Simulation summary

When K3TmSc2O6 (space group C2/m) is calculated with r2SCAN, the electron m* (∥ b) is 0.76 m_e, the conduction-band effective mass 15° off the bc-plane normal is 0.78 m_e and the effective electron mass at 15° to the c direction is 0.85 m_e. We ran r2SCAN on KSb(NO3)F3 (space group Pbca) and found that its electron effective mass along the c axis is 3.7 m_e and its electron effective mass along a is 7.0 m_e. When KPb2PuBr8 (space group P2/m) is calculated with r2SCAN+rVV10, the [101]-direction electron mass is 2.1 m_e. We ran r2SCAN on Na2Ca2ReO6 (space group C2/m) and found that its electron effective mass along a is 2.8 m_e, its electron m* (∥ b) is 5.0 m_e and its electron effective mass perpendicular to the ab plane is 41 m_e. We ran r2SCAN+rVV10 on Li2BaTcCl8 (space group P-1) and found that its conduction-band effective mass at 19° from the normal to the (001) plane is 28 m_e. When C10H18BF3NO3PS (space group P-1) is calculated with r2SCAN+rVV10, the conduction-band effective mass 13° off the bc-plane normal is 9.9 m_e and the m_e* (4° from [011]) is 19 m_e. We ran r2SCAN+rVV10 on BaYAgSe3 (space group Cmcm) and found that its electron effective mass along a is 0.40 m_e, its electron m* (∥ b) is 0.99 m_e and its electron effective mass along the c axis is 1.1 m_e. When NH4HCO2 (space group Pc) is calculated with r2SCAN+rVV10, the conduction-band effective mass 18° off the bc-plane normal is 1.4 m_e, the effective electron mass at 18° to the c direction is 1.9 m_e and the electron m* (∥ b) is 3.7 m_e.